InGaSe2 (#187), Cd_Ga center, 1-in-8 replacement / HSEsol / calculated widest gap in the density of states around EF: 0.661 eV / calculated ε(lowest unoccupied) − ε(highest occupied): 0.000 eV
t-HfO2, neutral V_Hf center, biaxial ε∥ = +2.25% on (001), 24 atoms/cell / DFT-PBE / calculated widest gap in the density of states around EF: 3.657 eV / calculated ε(lowest unoccupied) − ε(highest occupied): 0.154 eV; vs measured: undoped HfO2 (monoclinic, P21/c): band gap 5.8 eV
Ge3Si5 (#160) / DFT-PBEsol / calculated widest gap in the density of states around EF: 0.438 eV / calculated ε(lowest unoccupied) − ε(highest occupied): 0.438 eV
SiC (Cm), Sb substituting for Si (site 3 of 4), 1 in 16 / DFT-PBEsol / calculated widest gap in the density of states around EF: 1.019 eV / calculated ε(lowest unoccupied) − ε(highest occupied): 0.119 eV; vs measured: undoped SiC (6H, P63mc): band gap 3.03 eV (0 K, indirect)
beta-TaNO (#14), C_N center, 1-in-8 replacement / DFT-PBE / calculated widest gap in the density of states around EF: 1.160 eV / calculated ε(lowest unoccupied) − ε(highest occupied): 0.000 eV; vs measured: undoped TaNO (P21/c): band gap 2.5 eV
HfSiO4 (#216), In_Si center, 1-in-4 replacement / DFT-PBEsol / calculated widest gap in the density of states around EF: 4.269 eV / calculated ε(lowest unoccupied) − ε(highest occupied): 0.000 eV; vs measured: undoped HfSiO4 (amorphous): band gap 6.0 eV
Mg2Zn3O5 (#44), Ag_Mg center, 1-in-6 replacement / r2SCAN+D3(BJ)-ATM / calculated widest gap in the density of states around EF: 1.276 eV / calculated ε(lowest unoccupied) − ε(highest occupied): 0.300 eV; vs measured: Zn0.6Mg0.4O (alloy, wurtzite, P63mc): optical gap 4.35 eV (film, 298 K, approximate, excitonic absorption edge, barrier layers, optical transmittance)
GaZnAlO4 (#160), neutral Ga_Al center, simulation box of 28 atoms / HSE06@PBE / calculated widest gap in the density of states around EF: 3.726 eV / calculated ε(lowest unoccupied) − ε(highest occupied): 3.726 eV
GeSi3O8 (#47) / DFT-PBEsol / calculated widest gap in the density of states around EF: 3.728 eV / calculated ε(lowest unoccupied) − ε(highest occupied): 3.728 eV
HfZrO4 (P-4m2), N substituting for O (next to 2 Hf), under -1% of biaxial strain in the (001) plane, 6.25% N / HSE06@PBE / calculated widest gap in the density of states around EF: 3.720 eV / calculated ε(lowest unoccupied) − ε(highest occupied): 1.444 eV / net spin magnetization integrated over the cell: 1 Bohr magnetons / largest single-site spin moment (m_max): 0.217 Bohr magnetons
Mg3Al2O6 (#160), Sb_Mg center (site 2 of 3), 1-in-12 replacement / PBE0 / calculated widest gap in the density of states around EF: 1.959 eV / calculated ε(lowest unoccupied) − ε(highest occupied): 1.214 eV / net spin magnetization integrated over the cell: 1 Bohr magnetons / largest single-site spin moment (m_max): 0.237 Bohr magnetons
KNa3I4 (#221) / PBE+D3(BJ) / calculated widest gap in the density of states around EF: 3.524 eV / calculated ε(lowest unoccupied) − ε(highest occupied): 3.524 eV
β-Si3N4, S_N center (site 2 of 2), 1-in-16 replacement / GFN1-xTB (tight binding) / calculated widest gap in the density of states around EF: 3.387 eV / calculated ε(lowest unoccupied) − ε(highest occupied): 0.000 eV; vs measured: undoped Si3N4 (c (cubic), Fd-3m): band gap 4.8 eV
GaAlN2 (#166), C_N center (next to 6 Al), 6.25% C substitution / DFT-PBEsol / calculated widest gap in the density of states around EF: 1.431 eV / calculated ε(lowest unoccupied) − ε(highest occupied): 0.000 eV
Cd5SSe4 (#44) / HSE03 / calculated widest gap in the density of states around EF: 1.383 eV / calculated ε(lowest unoccupied) − ε(highest occupied): 1.383 eV
MoSe2, Nb_Mo center in a sheet, 14.3% Nb substitution / WC (remark: doubtful: the cells may be in different spin or electronic states, so their differences needn't come from the stated change) / calculated widest gap in the density of states around EF: 1.540 eV
SiGe (Imm2), S substituting for Ge (site 1 of 5), 10% S / PBEsol0 / calculated widest gap in the density of states around EF: 1.569 eV / calculated ε(lowest unoccupied) − ε(highest occupied): 1.569 eV; vs measured: Si0.5Ge0.5 (alloy, amorphous): optical gap 1.43 eV (film, hydrogenated a-Si,Ge:H, about 50 at.% Ge, magnetron sputtered, Tauc plot)
Mo2SSe2Te (#156), neutral Te_Mo center (next to 3 S and 3 Se), simulation box of 24 atoms / r2SCAN+rVV10 / calculated widest gap in the density of states around EF: 0.475 eV / calculated ε(lowest unoccupied) − ε(highest occupied): 0.056 eV
Na3PSe4 (#114) / HSE06@PBE / calculated widest gap in the density of states around EF: 2.015 eV / calculated ε(lowest unoccupied) − ε(highest occupied): 2.015 eV
Al2SeS (#187) / r2SCAN+D3(BJ) / calculated widest gap in the density of states around EF: 1.602 eV / calculated ε(lowest unoccupied) − ε(highest occupied): 1.602 eV
LuAl3N4 (P3m1), Cd substituting for Al (site 3 of 3), 16.7% Cd / DFT-PBEsol (remark: doubtful: the moment doesn't fit the electron count, so bands are partly filled on this k-mesh) / calculated widest gap in the density of states around EF: 1.010 eV / calculated ε(lowest unoccupied) − ε(highest occupied): 0.000 eV
InAlPSb (#160) / r2SCAN+rVV10 / calculated widest gap in the density of states around EF: 0.525 eV / calculated ε(lowest unoccupied) − ε(highest occupied): 0.525 eV
Li2CN2 (#139) / DFT (LDA) / calculated widest gap in the density of states around EF: 3.532 eV / calculated ε(lowest unoccupied) − ε(highest occupied): 3.532 eV
SC16 AlAs, neutral V_As center, simulation box of 32 atoms / PBE0 (remark: doubtful) / calculated widest gap in the density of states around EF: 0.578 eV / net spin magnetization integrated over the cell: 1 Bohr magnetons; vs measured: undoped AlAs (phase not stated): band gap 2.2 eV (at 0 or 4 K)